We ran r2SCAN on an O atom (bonded to 2 In, 1 Ga and 2 Zn; to 1 In, 1 Ga and 2 Zn without the defect; 2.51 Å from the defect) at an O vacancy holding one H (charge -1; as H on metal; the missing O was bonded to 3 In and 1 Ga; nearest metals Ga at 2.0 Å, In at 2.2 Å, In at 2.3 Å, In at 2.7 Å and In at 3.0 Å) in InGaZnO4 (amorphous, low density, 5.53 g/cm³) (remark: such values missed their lab check; a learned potential made the glass; metals trap two of the electrons, and in HSE06 such forms are almost never as stable as charge +1) and found that its C_Q(¹⁷O) is -0.88 MHz and its electric field gradient asymmetry parameter is 0.60.